First-principles data

formula	symmetry	theory	result
BaCeP2	Fd-3m, No. 227	r2SCAN+rVV10	theoretical direct band gap 0.81 eV
MgAl2Si2	P-3m1, No. 164	r2SCAN+rVV10	V/N 19.0 Å3/atom